Computed values

r2SCAN meta-GGA gives Sc2Rh5Si (Pbam) a real part of the dielectric function at 633 nm of 9.7 and an imaginary dielectric function ε$_{2}$(633 nm) of 22. r²SCAN + SOC predicts that Tl$_{3}$I$_{2}$Br (Immm, #71) has a r2SCAN+SOC band gap of 1.96 eV. r2SCAN meta-GGA gives Hf$_{3}$Ru$_{4}$Ge (Pmmm, #47) a N(E$_{F}$) of 0.090 per eV per atom. r2SCAN meta-GGA predicts that PdZr$_{6}$N$_{4}$ (Cmcm, #63) has an absorptive part of the interband relative permittivity at 0.5 eV of 94, an absorptive part of the interband relative permittivity at 0.75 eV of 56, an absorptive part of the interband relative permittivity at 1 eV of 38, an absorptive part of the interband relative permittivity at 1.25 eV of 29, an absorptive part of the interband relative permittivity at 1.5 eV of 24 and an absorptive part of the interband relative permittivity at 2 eV of 17. r²SCAN+rVV10 predicts that Tl$_{2}$U$_{2}$S$_{5}$ (Cmce, #64) has a density of states effective mass for electrons of 9.3 mₑ, an effective density of states in the conduction band at 300 K of 7.1e+20 cm^-3, a spacing of the two lowest conduction bands in the spin channel of the CBM of 0.03 eV, an effective mass (holes) of 5.5 mₑ, a hole density-of-states effective mass of 3.6 mₑ and an effective density of states in the valence band at 300 K of 1.7e+20 cm^-3. r²SCAN shifted to the HSE06 gap predicts that Na$_{5}$Li$_{3}$Br$_{8}$ (R-3m, #166) has a refractive index in the long-wavelength limit of 1.73, an ε$_{inf}$ of 2.98, a refractive index n (λ = 589 nm) of 1.75, a long-wavelength Δn of 0.001, a refractive-index anisotropy at 589 nm of 0.001 and an Abbe number of 36. r2SCAN meta-GGA gives MgIrGe (Pnma, #62) an Ir 5d PDOS per atom integrated over occupied states of 8.3, a centroid of the occupied Ir 5d PDOS (E$_{F}$ = 0) of -3.09 eV, a Ge 4s PDOS per atom integrated over occupied states of 1.5, a centroid of the occupied Ge 4s PDOS (E$_{F}$ = 0) of -9.65 eV, a Ge 4p PDOS per atom integrated over occupied states of 3.3 and a centroid of the occupied Ge 4p PDOS (E$_{F}$ = 0) of -4.20 eV. r²SCAN+rVV10 shifted to the HSE06 gap gives FrCaBr$_{3}$ (Pm-3m, #221) a refractive index in the long-wavelength limit of 1.76, an ε$_{inf}$ of 3.10, a refractive index n (λ = 589 nm) of 1.79, an Abbe number of 35, an optical absorption edge at 1 μm⁻¹ (direct transitions only) of 5.76 eV and a computed blueshift of the absorption onset from the bandgap of 0.23 eV. r²SCAN shifted to the HSE06 gap + SOC predicts that K$_{3}$LaBi$_{2}$S$_{6}$ (C2/m, #12) has a computed blueshift of the absorption onset from the bandgap of 0.18 eV, an optical absorption edge at 10 μm⁻¹ (direct transitions only) of 2.69 eV, an optical absorption coefficient for vertical transitions at a wavelength of 589 nm of 0.00 per μm and an ideal PCE at 0.5 μm absorber thickness (direct transitions only) of 11.3 %. r2SCAN meta-GGA predicts that ZrCu$_{2}$Ga$_{3}$ (Cmmm, #65) has an electric field gradient V$_{zz}$ at Zr of -2.54 ×10²¹ V/m², a η of the EFG at Zr of 0.43, a magnitude of the Zr quadrupole coupling constant of 10.8 MHz, a maximum zirconium nuclear quadrupole resonance (NQR) frequency of 3.14 MHz, an electric field gradient V$_{zz}$ at Cu of 2.44 ×10²¹ V/m² and a η of the EFG at Cu of 0.02. r2SCAN meta-GGA predicts that Au$_{8}$ZnAl$_{2}$ (P-1, #2) has a formation energy of -0.2 eV/atom. r2SCAN meta-GGA predicts that Mg2AuAs (Amm2) has a bulk modulus of 74 GPa.